{"formula": "sixfold-coordinated site on the α-AlF3 (01-12) surface", "case": "reaction Al(CH3COO)* + 2 F* → Al vacancy + AlF2(CH3COO)(g) at a top Al atom (originally bonded to 6 F), periodic surface cell, 1.92 nm² in area", "xc": "rev-vdW-DF2//r2SCAN+rVV10", "remark": "not checked against measurements", "etch product desorption energy [eV]": 5.53}